DFT results

Task: estimate the r2SCAN+rVV10 result for monolayer MoS2, after adsorbing 2.9 H per nm² (1.40 nm² cell) (remark: a rebuilt layer, which a real surface needn't reach; from a provisional projection).
Answer: mean ICOHP of the intact back bonds to S before the modification (surface Mo bonded to 2 H of the added atoms) -3.46 eV and mean ICOHP of the intact back bonds to S after the modification (surface Mo bonded to 2 H of the added atoms) -3.48 eV